DFT results

compound  case  functional  remark  result
non-crystalline Al3O3N  reaction Al-N + NH3 → Al-NH2 + H-N of one molecule with one Al-N bond, at one 1.92 Å bond picked as typical, with the attacked Al bonded to 2 O and 2 N, and the leaving N to 4 Al at angles of 100°, 101° and 113° to the bond, at the transition state  r2SCAN+rVV10  a learned potential made the glass; other bonds change too  Bader charge of the attacked Al 2.46 e; Bader charge of the leaving N -2.15 e; Bader charge of the molecule's N -1.59 e; Bader charge of the transferred H 0.39 e
non-crystalline LaAlO3  reaction Al-O + H2S → Al-SH + H-O of one molecule with one Al-O bond, after reaction, 1.72 Å bond chosen as representative, attacked AlO_4 site, leaving O bound to 1 Al and 2 La at 127° and 127° to the reacting bond  r2SCAN+rVV10  a learned potential made the glass; other bonds change too; the molecule falls apart with no barrier; the attacked bond doesn't fully break  Bader charge of the attacked Al 2.48 e; Bader charge of the leaving O -1.45 e; Bader charge of the molecule's S -0.72 e; Bader charge of the transferred H 0.59 e